First-principles data

compound & space group & system & theory & principal ¹H hyperfine value (smallest in size) [MHz] & principal ¹H hyperfine value (middle in size) [MHz] & principal ¹H hyperfine value (largest in size) [MHz] \\
\hline
wurtzite GaN & P63mc, hexagonal & H interstitial paired with a Li atom occupying a Ga lattice site, charge 0, spin 1/2, about Cs symmetry, nucleus: H with 1 N at 1.01 Å and 1 Li at 1.90 Å, part of the defect, 2.82 Å from the atom with the most spin & HSE & -2.22 & -3.40 & 7.03 \\